crystal  symmetry  case  method  total energy per atom referenced to zero strain [meV/atom]  direction-averaged in-plane stress σ_ip (positive for tension) [GPa]
Al5As2P3  R3m  under biaxial strain of -1.5% in the (0001) plane  r2SCAN+D4  5.880  -3.011